compound	space group	case	functional	remark	result
the reaction CH3CCHC* → CH2CCHC* + H* on Ru(10-11)	-	-	RPBE//rev-vdW-DF2	not checked against measurements	reaction energy (each species adsorbed separately) -0.15 eV
polar orthorhombic (Pca21) HfO2 with Ca on 3.12% of the cation sites and compensating vacancies on 1.56% of the O sites	-	(001) layer biaxially strained by +2%, one Hf31CaO63 quasirandom cell, no configurational averaging	GGA-PBEsol	not checked against measurements	mean static permittivity (at fixed strain) 24.8; static permittivity normal to the film (at fixed strain) 25.1; mean optical permittivity 5.06; static permittivity along the long axis a (at fixed strain) 21.5; static permittivity along b (at fixed strain) 27.9; static permittivity along the polar axis c (at fixed strain) 25.1
Si-for-Se substitution in a freestanding monolayer of InSe	-	-	HSE06 hybrid DFT	a charge is only barely stable	most stable charge with Fermi level in mid gap 0.00 e; highest stable charge 2 e; lowest stable charge -1 e
W segregated at the fcc Rh Σ5 (210)[001] symmetric tilt GB	-	replacing Rh, 6.19 solute atoms per nm²	r2SCAN + Landauer transport	this method missed its lab check on pure metals' clean boundaries; may not be converged	specific resistance added to the clean boundary's 0.468 fΩ m²; specific resistance 0.777 fΩ m²; mean electron reflection probability 64.7 %; Landauer conductance per area 0.8323 ×10¹⁵ S/m²
quartz (SiO2)	P3_221	substitutional P impurity at the O site, total spin moment of 1 μB in the +2 charge state and 2 μB in the +1 charge state, with a metastable structure in the +2 charge state	r2SCAN meta-GGA	it has rearranged away from the named sites; the spin is unsure; a lower electronic state was found; one vibration describes it poorly; from an extrapolated curve; such values missed their lab check	Huang Rhys factor (charge +2, from the geometry of charge +1) 48
OH-terminated amorphous Ta2O5 (4.7 OH nm⁻²)	-	reaction [C6H5N]H* + Hf(NMe2)4 → [C6H5N]Hf(NMe2)3* + HNMe2 (Hf(NMe2)4 = tetrakis(dimethylamido)hafnium) at a full inhibitor layer of aniline (bound by aniline + OH* → C6H6N* + H2O; 3.9 per nm²), A = 1.27 nm² per cell	rev-vdW-DF2//r2SCAN+rVV10	not checked against measurements; one patch of a glass that a learned potential made; the slab has a lower form	reaction energy (from the separated reactants to the separated products) 0.57 eV
aqueous-phase reaction between CH3C(O)OOH and SiH(OH)(PH2)(SiH3) forming CH3COOH and Si(OH)2(PH2)(SiH3)	-	undissociated species, c = 1 mol/L, pure H2O as implicit solvent only	ωB97M-V/SMD//B3LYP-D4	checked against only a few measurements	Gibbs energy of reaction at 25 °C -440.1 kJ/mol; electronic energy of reaction -448.7 kJ/mol
polar orthorhombic (Pca21) HfO2 with Al on 6.25% of the cation sites and compensating vacancies on 1.56% of the O sites	-	Hf30Al2O63 SQS (one configuration), (111) film, in-plane strain -2% biaxial, single domain, long axis labelled 1, polarization axis labelled 3 with its sense taken from the fluorite parent	r2SCAN+rVV10	not checked against measurements; the polar phase is strongly distorted	piezoelectric constant e33 -1.18 C/m²; piezoelectric constant e31 -0.57 C/m²; piezoelectric constant e32 -1.48 C/m²; piezoelectric constant e15 -0.06 C/m²; piezoelectric constant e24 1.78 C/m²
reaction SiOH* → OH* + Si* on Si-terminated tetragonal WSi2(112)	-	-	RPBE//rev-vdW-DF2	not checked against measurements	reaction energy (each species adsorbed separately) -0.63 eV
OH-terminated amorphous Al2O3 (7.2 OH nm⁻²)	-	reaction Mo(cht)(CO)3 → Mo(cht)(CO)2* + CO (Mo(cht)(CO)3 = tricarbonyl(cycloheptatriene)molybdenum) at a full inhibitor layer of acetylacetone (enol) (bound by Hacac + OH* → C5H7O2* + H2O; 3.6 per nm²), less one molecule per cell,, A = 1.11 nm² per cell	ωB97M-V//r2SCAN+rVV10	not checked against measurements; a lower path may exist; an unconfirmed saddle; one patch of a glass that a learned potential made; the slab has a lower form	transition-state energy (relative to the separated reactants) 1.72 eV; activation barrier (from the adsorbed state) 2.52 eV; shift of the transition-state energy by the inhibitor (inhibited less uninhibited surface, each at its best site) 1.54 eV
the gas-phase ion-pair formation e⁻ + GaMe2(iBu) → GaMe2⁻ + iBu⁺ (rearranged) + e⁻	-	-	PBE0-D3(BJ)//ωB97X-D3(BJ)	not checked against measurements	thermochemical threshold energy at 0 K 8.52 eV
amorphous Si3N4 with 4.3 NH2 and 4.3 NH per nm²	-	pentakis(dimethylamido)tantalum adsorbed, 1.16 nm² cell	transition-state theory on HSE06-D3(BJ)//r2SCAN+rVV10	not checked against measurements; one patch of a glass that a learned potential made; the slab has a lower form	Arrhenius activation energy of molecular desorption (250 °C) 1.05 eV; log10 of the rate constant of molecular desorption in s⁻¹ (150 °C) 6.5; log10 of the rate constant of molecular desorption in s⁻¹ (250 °C) 8.9; log10 of the rate constant of molecular desorption in s⁻¹ (350 °C) 10.5; log10 of the rate constant of molecular desorption in s⁻¹ (450 °C) 11.7